DFT results

Calculations on the reaction O-[C3H9Si]* + Mo(NMe2)4 → O-Mo(NMe2)3* + [C3H9Si]NMe2 (Mo(NMe2)4 = tetrakis(dimethylamido)molybdenum) at a full inhibitor layer of (dimethylamino)trimethylsilane (bound by SiMe3(NMe2) + H* → SiC3H9* + C2H7N; 2.7 per nm²) on amorphous Al2O3 film surface with an areal OH density of 7.2/nm² (A = 1.11 nm² per cell) with r²SCAN+rVV10 (remark: one patch of a glass that a learned potential made; the slab has a lower form) yield a Bader charge of the reacting O atom at the transition state of -1.65 e, a Bader charge of the reacting Si atom at the transition state of 2.99 e, a Bader charge of the reacting Mo atom at the transition state of 1.90 e and a Bader charge of the reacting N atom at the transition state of -1.20 e. With r²SCAN+rVV10, we obtain for the reaction C5H13O2Si* + H2 → C5H14O2Si + H* at a full inhibitor layer of trimethoxy(propyl)silane (bound by Si(nPr)(OMe)3 + H* → SiC5H13O2* + CH4O; 1.6 per nm²) on amorphous Ta2O5 film surface with an areal OH density of 4.7/nm² (A = 1.27 nm² per cell) (remark: one patch of a glass that a learned potential made; the slab has a lower form) a Bader charge of the reacting O atom at the transition state of -1.40 e and a Bader charge of the reacting Si atom at the transition state of 3.18 e. With r²SCAN+rVV10, we obtain for the reaction imidazole → N2C3H3* + H* (by N-H scission, opening one of the surface's Si-O bonds) on methylated amorphous SiO2 (a model of SiOCH), with 2.8 Si-CH3 and 1.4 OH per nm² (1.45 nm² cell) (remark: one patch of a glass that a learned potential made; the slab may have a lower form) a Bader charge of the reacting O atom at the transition state of -1.57 e, a Bader charge of the reacting Si atom at the transition state of 3.31 e, a Bader charge of the reacting N atom at the transition state of -1.40 e and a Bader charge of the reacting H atom at the transition state of 0.62 e. Calculations on the reaction O-H* + Ru(PhEt)(Et-chd) → O-Ru(Et-chd)(PhEt·H)* (Ru(PhEt)(Et-chd) = (1-ethyl-1,4-cyclohexadiene)(ethylbenzene)ruthenium) on amorphous TiO2 with 4.1 OH per nm² (1.46 nm² cell) with r²SCAN+rVV10 (remark: one patch of a glass that a learned potential made; the saddle covers only part of the step) yield a Bader charge of the reacting O atom at the transition state of -0.99 e, a Bader charge of the reacting H atom at the transition state of 0.15 e, a Bader charge of the reacting Ru atom at the transition state of 0.74 e and a Bader charge of the reacting C atom at the transition state of -0.04 e. With r²SCAN+rVV10, we obtain for the reaction Hf(NMe2)4 → HfC8H24N4(H)* (in which the surface's O-H bond parts, with what it took from the surface in brackets; Hf(NMe2)4 = tetrakis(dimethylamido)hafnium) at a full inhibitor layer of chlorotrimethylsilane (bound by SiMe3Cl + H* → SiC3H9* + HCl; 2.5 per nm²), less one molecule per cell, on amorphous HfO2 with 6.7 OH per nm² (1.19 nm² cell) (remark: one patch of a glass that a learned potential made) a Bader charge of the reacting O atom at the transition state of -1.34 e, a Bader charge of the reacting H atom at the transition state of 0.57 e and a Bader charge of the reacting N atom at the transition state of -1.23 e. Calculations on the reaction [CH3O3S]* + Mo(CO)6 → [CH3O3S]Mo(CO)5* + CO at a full inhibitor layer of methanesulfonic acid (bound by MeSO3H + NH2* → CH3SO3* + NH3; 3.4 per nm²) on amorphous Si3N4 film surface with NH2 and NH site densities of 4.3 and 4.3 nm⁻², respectively (A = 1.16 nm² per cell) with r²SCAN+rVV10 (remark: one patch of a glass that a learned potential made; the slab has a lower form) yield a Bader charge of the reacting O atom at the transition state of -1.40 e, a Bader charge of the reacting Mo atom at the transition state of 1.45 e and a Bader charge of the reacting C atom at the transition state of 1.19 e. With r²SCAN+rVV10, we obtain for the reaction O-H* + O-Zr(NMe2)3* → (O)2Zr(NMe2)2* + HNMe2 (later ligand exchange; following O-H* + Zr(NMe2)4 → O-Zr(NMe2)3* + HNMe2; the grafted Zr is bonded to two O of the surface) on monoclinic ZrO2(-111) with a bridging hydroxyl coverage of 4.5 OH/nm² (A = 1.33 nm² per surface cell) a Bader charge of the reacting O atom at the transition state of -1.30 e, a Bader charge of the reacting H atom at the transition state of 0.56 e and a Bader charge of the reacting N atom at the transition state of -1.24 e.